DFT results

Compound & Symmetry & System & Method & Remark & Formation energy [eV] \\
\hline
ScPt$_{2}$Ga$_{7}$ & I4/mmm & neutral Ga-site vacancy (V$_{Ga}$) (4-fold site), 30-atom supercell, elemental reference states & optPBE-vdW & doubtful: it includes the strain energy of another functional's geometry & 0.8 \\
Zr$_{2}$IrPtSi$_{2}$ & Pmn2$_{1}$ & neutral Zr antisite on the Ir site (Zr$_{Ir}$), 24-atom supercell, elemental reference states & hybrid DFT (HSE06) & doubtful: it includes the strain energy of another functional's geometry & 2.5 \\
TiNb2Ru6Al3 & I4/mmm & neutral Ru vacancy (next to 4 Al and 4 Nb), 24-atom cell, from the pure elements & hybrid DFT (HSE06) & doubtful: it includes the strain energy of another functional's geometry & 3.0 \\
CdSnAs$_{2}$ & P$\bar{4}$m2 & neutral Sn-site vacancy (V$_{Sn}$), 32-atom supercell, elemental reference states & hybrid DFT (HSE06) & doubtful: it includes the strain energy of another functional's geometry & 4.4 \\
Cd2SnO4 & C2/m & neutral Cd vacancy, 28-atom cell, from the pure elements & DFT (r2SCAN) & doubtful: it includes the strain energy of another functional's geometry & 5.2 \\
filled skutterudite LaOs$_{4}$As$_{12}$ & - & neutral Os-site vacancy (V$_{Os}$), 34-atom supercell, elemental reference states & DFT-PBEsol & - & 2.6 \\
Pt4S2Se3Te3 & Pm & neutral Pt vacancy (site 2 of 4), 24-atom cell, from the pure elements & rMS-RPBEl & doubtful: it includes the strain energy of another functional's geometry & 1.9 \\
In$_{4}$GaAl$_{2}$N$_{7}$ & Cm & neutral Ga antisite on the In site (Ga$_{In}$) (site 3 of 4), 28-atom supercell, elemental reference states & DFT (LDA) & doubtful: it includes the strain energy of another functional's geometry & -1.0 \\
TiMo$_{4}$S$_{8}$Se$_{2}$ & - & neutral Ti antisite on the Mo site (Ti$_{Mo}$) (site 2 of 4) in a sheet, 30-atom supercell, elemental reference states & DFT-PBEsol & - & -0.5 \\
SrPt$_{3}$P & Pm & neutral Sr antisite on the Pt site (Sr$_{Pt}$) (12-fold site), 30-atom supercell, elemental reference states & DFT (r2SCAN) & - & 0.6 \\
HfTi5Nb2N8 & I4/mmm & neutral N vacancy (next to 1 Hf, 2 Nb and 3 Ti), 32-atom cell, from the pure elements & hybrid DFT (HSE06) & doubtful: it includes the strain energy of another functional's geometry & 2.2 \\
InGaSeTe & R3m & neutral Ga vacancy (next to 1 In and 3 Se), 32-atom cell, from the pure elements & rev-vdW-DF2 & - & 2.0 \\
Ti$_{5}$VC$_{3}$N$_{3}$ & Pm & neutral C-site vacancy (v$_{C}$) (next to 5 Ti and 1 V), 24-atom supercell, elemental reference states & DFT-PBEsol & - & 0.8 \\
Ge$_{2}$SSe & P3m1 & neutral S antisite on the Se site (S$_{Se}$) (site 1 of 3), 48-atom supercell, elemental reference states & DFT (r2SCAN) & doubtful: it includes the strain energy of another functional's geometry & -0.1 \\
MgZn7S8 & P3m1 & neutral Zn vacancy (site 1 of 3), 32-atom cell, from the pure elements & BLYP & doubtful: it includes the strain energy of another functional's geometry & 3.9 \\
YAu$_{2}$Ga$_{2}$ & I4/mmm & neutral Y antisite on the Ga site (Y$_{Ga}$), 25-atom supercell, elemental reference states & SevenNet-l3i5 (machine-learned potential) & - & -0.1 \\